Compound & Space group & System & Method & Remark & Calculated E_gap at the surface [eV] \\
\hline
FeGa3 & P42/mnm & (100) surface, ending in half a plane of Ga over FeGa2 & DFT (r2SCAN) & - & 0.00 \\
anti-Ruddlesden-Popper Ba4Sb2O & I4/mmm & (101) surface, ending in half a plane of BaO over Ba & r2SCAN+rVV10 & - & 0.80 \\
La3WO6(BO3) & P63 & (10-10) surface, ending in 2 O over O & DFT (r2SCAN) & - & 3.26 \\
double perovskite NaPr2IrO6 & - & (010)-oriented surface, terminated by O over O and Pr & DFT (r2SCAN) & 4f levels left out & 0.35 \\
AuSeO3 & P-1 & (010)-oriented surface, terminated by Se over O & r2SCAN+rVV10 & - & 1.39 \\
Cr2XeF10 & P-1 & (100)-oriented surface, terminated by F over XeF & r2SCAN+U+rVV10 & - & 0.87 \\
C30H28Co2N6O10 & P-1 & (001)-oriented surface, terminated by N over 2 H & r2SCAN+rVV10 & - & 1.64 \\
Sr2BiV3O11 & P-1 & (100) surface, ending in half a plane of O over O, half a plane of O and V & DFT (r2SCAN) & - & 2.86 \\
GeTe & Pnma & (100)-oriented surface, terminated by Ge over Te & r2SCAN+rVV10 & - & 0.30 \\
Gd4Zr3O12 & P-1 & (01-2) surface, ending in 2 O over O & DFT (r2SCAN) & - & 4.06 \\
K2MoOCl5 & Pnma & (011)-oriented surface, terminated by KCl over Cl and OCl & r2SCAN+rVV10 & - & 1.86 \\
rocksalt BaSe & - & (100)-oriented surface, terminated by BaSe over BaSe & r2SCAN+rVV10 & - & 2.16 \\